First-principles data

monoclinic LiTlCl₄ (C2/m), atomically thin sheet, 1-layer by HSE06+D3 => mean nearest-neighbour distance 2.498 Å, distance between the outermost atomic planes 2.950 Å, unit-cell edge length a 3.877 Å, unit-cell edge length b 6.373 Å
orthorhombic PdNiGeSi (010) (Pmc2₁), 11.8 Å thick by r2SCAN meta-GGA => electron work function 4.3 eV
tetragonal SrRh₄Si₃ (P4/mmm), neutral Si on the Rh site, 32 atoms/cell by mBEEF => density of electronic states g(E) within roughly 0.4 eV on either side of the Fermi level 0.352 states/eV per atom
Ba2MgAu4Ge3 (P-4m2), neutral Mg-on-Au antisite (site 3 of 3), 30-atom cell, from the pure elements by r2SCAN meta-GGA => E_form 1.4 eV
monoclinic TiSi₃C₄ (Cm) by optB88-vdW (remark: doubtful) => conduction-band effective mass 0.71 m₀
monoclinic Sc₆GeTe₅ (C2/m) by DFT (PBEsol) => density of electronic states g(E) within roughly 0.4 eV on either side of the Fermi level 0.556 states/eV per atom, Hill shear modulus 37.30 GPa, E_VRH 94.78 GPa, ν_VRH 0.271, longitudinal sound speed in the polycrystalline material 4.566 km s⁻¹, polycrystalline transverse sound velocity 2.561 km s⁻¹
RhClI2 (C2/m) by PET-MAD-S 1.6+D3(BJ) (machine-learned potential) => cell volume per atom 29 A^3/atom
orthorhombic SnSi₃C₂Ge₂ (Fmm2) by r2SCAN meta-GGA => density of electronic states g(E) within roughly 0.4 eV on either side of the Fermi level 0.237 states/eV per atom
InGa2AlS6 (C2/c), (001) surface, 9.3 Å film by r2SCAN+SOC => ionization potential 6.7 eV
CaLaAgTe3 (P21/m), (010) surface, 10.8 Å film by HSE06 hybrid DFT => calculated E_g (direct) 1.408 eV
monoclinic CaY₃Ni₈ (Cm), Cu substituting for Ni (site 3 of 4), on 1 of 24 sublattice sites by HISS => density of electronic states g(E) within roughly 0.4 eV on either side of the Fermi level 0.381 states/eV per atom
monoclinic V₈Mo₃ (100) (C2/m), 10.7 Å thick by DFT (PBEsol) => surface energy γ 3.2 J m-2
Y3AlN (Pm-3m) by TPSS => optical reflectivity at a wavelength of 589 nm 56.73 %, refractive index at 589 nm 3.303, k (589 nm) 3.467, refractive index at 193 nm 1.275, k (193 nm) 1.564
cubic MgYAuCu (110) (F4̄3m), 9.5 Å thick by DFT (PBEsol) => surface energy γ 1.1 J m-2
tetragonal BiTeS₂O (100) (P4/nmm), 11.8 Å thick by r2SCAN meta-GGA => electron work function 4.9 eV
orthorhombic Ba₂SrRuO₅ (Immm) by DFT (PBEsol) (remark: doubtful: the cell and its end members may not have kept one structure) => excess enthalpy over a mechanical mixture of Immm Ba₃RuO₅ and Immm Sr₃RuO₅ 51.47 meV/atom
rhombohedral Au₂AgZn (112̄0) (R3̄m), 5.8 Å thick by r2SCAN meta-GGA => surface energy γ 1.0 J m-2
triclinic Ge₃Si₁₁C₂ (P1), neutral vacancy on the Si sublattice (site 6 of 11), 32-atom supercell, elemental reference states by r2SCAN meta-GGA => E_form 1.8 eV
orthorhombic YIrGe (110) (Pnma), 7.2 Å thick by DFT (PBEsol) => density of electronic states g(E) within roughly 0.2 eV on either side of the Fermi level 0.764 states/eV per atom
hexagonal Ni₃Sn (P6₃/mmc), Rh substituting for Ni, on 1 of 18 sublattice sites by r2SCAN meta-GGA => density of electronic states g(E) within roughly 0.4 eV on either side of the Fermi level 0.851 states/eV per atom
tetragonal EuIn₂Ir₄Ge₄ (001) (I4̄2m), 8.7 Å thick by HSE06 hybrid DFT => magnetization M 0.7 μB/atom
tetragonal Ag₂AlBO₄ (100) (I4̄), 12.0 Å thick by DFT-LDA => calculated band gap E_g 0.9 eV
monoclinic AsSe₂ (C2), atomically thin sheet, 2 monolayers by DFT-LDA => calculated E_g (direct) 1.508 eV
hexagonal iridium monoboride (IrB) (P6₃/mmc), O substituting for B, on 1 of 16 sublattice sites by DFT (PBEsol) => density of electronic states g(E) within roughly 0.4 eV on either side of the Fermi level 0.266 states/eV per atom